Computed values

PF₃ (Ama2, #40); HSE06+D3(BJ); volume: 18.5 Å³/atom